Compound	Space group	Case	Theory	Remark	Result
Ru2RhCo3Al6	P1	-	r²SCAN+rVV10	doubtful: a missing or small moment may come from starting with too little spin, or none	density of states within about 0.4 eV of the Fermi energy 0.328 states/eV per atom
Mg2Pt3Ga2	R-3m	neutral interstitial C atom, simulation box of 28 atoms	r2SCAN meta-GGA	-	density of states within about 0.4 eV of the Fermi energy 0.280 states/eV per atom
YRuZn2	I4/mmm	-	r²SCAN+SOC	-	density of states within about 0.4 eV of the Fermi energy 0.356 states/eV per atom
Y3Mn2Ge7	P2/m	neutral Ge-site vacancy (site 3 of 4), simulation box of 24 atoms	HSE06 hybrid DFT	-	density of states within about 0.4 eV of the Fermi energy 0.391 states/eV per atom; spin polarization near EF -16.06 %; M_tot per cell 11.79 Bohr magnetons; max. atomic spin moment ms 3.555 Bohr magnetons
Ca6Ag16N	Im-3m	Zr substituting for Ca, 1 out of 12	r2SCAN meta-GGA	-	density of states within about 0.4 eV of the Fermi energy 0.399 states/eV per atom
TiMoNi4Si9	Cm	-	r²SCAN+rVV10	-	density of states within about 0.4 eV of the Fermi energy 0.363 states/eV per atom
WTi2VC4	P-1	Zr substituting for W, 1 out of 4	r²SCAN+rVV10	-	density of states within about 0.4 eV of the Fermi energy 0.369 states/eV per atom
TiNb5W2Co4	I4/mmm	-	PBEsol+SOC	-	density of states within about 0.4 eV of the Fermi energy 1.081 states/eV per atom; highest atom-resolved orbital moment mL in absolute value 0.058 Bohr magnetons